## TiVO4 in Imm2, (010) face, 3.8 Å thick film
DFT-PBEsol results
remark: doubtful
max. atomic spin moment m_s: 0.447 μ_B

## Ni8AgCu4Sn3 in Pmmm, Mn_Ni center (next to 2 Ag, 4 Cu, 4 Ni and 2 Sn), 1 of 16 replaced
DFT (LDA) results
density of states N(E) averaged over approximately E_F ± 0.4 eV: 0.524 states/eV per atom
spin polarisation of the electronic states near the Fermi level: -7.59 %
total spin moment per cell: 3.477 μ_B
max. atomic spin moment m_s: 3.726 μ_B

## HfRhPtAl in I-4m2, Ta substituting for Hf, 1 in 8
r²SCAN-L results
density of states N(E) averaged over approximately E_F ± 0.4 eV: 0.461 states/eV per atom

## Cs2SnBr4I2 in I4/mmm, (100) face, 4.0 Å thick film
GAM results
conduction band minimum below the vacuum level: 4.36 eV

## InGa4P4As in R3m, (11-20) face, 3.9 Å thick film
DFT-r2SCAN results
ionization energy: 5.73 eV

## Cd4ZrTiO8 in P2221
DFT-HSE06 results
median photon energy of the optical transitions: 8.297 eV

## Ag2HgSiSe2Te2 in C2, Cu_Hg center, 1 of 4 replaced
DFT-r2SCAN results
cell length a: 13.67 Å
unit-cell parameter b: 6.000 Å
lattice constant c: 5.985 Å
average nearest-neighbor distance at the 4-coordinate dopant site: 2.564 Å
relative change in mean atomic volume: -2.102 %

## Mg4IrPtAl2 in P-6m2, Zn substituting for Pt, 1 in 4
DFT-PBEsol results
substitutional energy: 2.15 eV

## AuAg4 in I4/mmm, (110) face, 6.1 Å thick film
DFT-r2SCAN results
work function: 4.39 eV

## V2CdBr6 in C2/m
r²SCAN+D3(BJ)-ATM results
remark: not the ground state
cell volume per atom: 27.0 Å3/atom

## TaMo3 in C2/m, (100) face, 4.7 Å thick film
DFT-r2SCAN results
density of states N(E) averaged over approximately E_F ± 0.2 eV: 1.146 states/eV per atom

## CaCu12 in C2/m, V_Cu^× center (site 2 of 3), cell size N_atoms = 26
DFT-r2SCAN results
average displacement of first-nearest-neighbor atoms away from the defect site: -0.001 Å
maximum host-atom displacement: 0.237 Å